Computed values

amorphous In-Ga oxide (In:Ga = 3:1), In atom (bonded to 5 O; 3.77 Å from the defect) at an O vacancy holding two H (charge +2; as one H on metal and a hydroxyl; the missing O was bonded to 2 In and 2 Ga; nearest metals Ga at 2.0 Å, In at 2.2 Å, Ga at 2.2 Å, In at 2.7 Å and Ga at 3.4 Å)
functional: HSE06 on r2SCAN geometries
remark: such values missed their lab check, which had only other elements; a learned potential made the glass; the sign means little, as η is near 1
C_Q (e²qQ/h) of ¹¹⁵In: 227 MHz

a-InGaZnO4 model prepared by cooling at 3 K/ps, In atom (bonded to 5 O; 3.27 Å from the defect) at interstitial H (charge -1; as H on metal; nearest metals Zn at 1.8 Å, In at 2.0 Å, In at 2.4 Å, Ga at 2.7 Å and Ga at 2.7 Å)
functional: HSE06 on r2SCAN geometries
remark: such values missed their lab check, which had only other elements; a learned potential made the glass; usually not the lowest form at this charge
C_Q (e²qQ/h) of ¹¹⁵In: -224 MHz

amorphous 2:1:1 indium-gallium-zinc oxide, In atom (bonded to 5 O at 2.08 to 2.29 Å), defect-free, quenched sample 3
functional: HSE06 on r2SCAN geometries
remark: such values missed their lab check, which had only other elements; a learned potential made the glass
C_Q (e²qQ/h) of ¹¹⁵In: -240 MHz

non-crystalline In-Zn oxide of metal composition In:Zn = 1:2, In atom (with a share of the trapped electrons; neighbours O at 2.13, 2.14, 2.25 and 2.31 Å; nearest metal In at 3.00 Å; 4.82 Å from the defect) at an O vacancy holding one H (charge -1; as H on metal; the missing O was bonded to 2 In and 2 Zn; nearest metals Zn at 1.9 Å, Zn at 2.0 Å, In at 2.2 Å, In at 2.4 Å and Zn at 3.3 Å)
functional: r²SCAN
remark: such values missed their lab check, which had only other elements; a learned potential made the glass; it may ionize in a larger cell; metals trap two of the electrons, and in HSE06 such forms are almost never as stable as charge +1
C_Q (e²qQ/h) of ¹¹⁵In: 258 MHz
quadrupolar asymmetry parameter ηQ: 0.48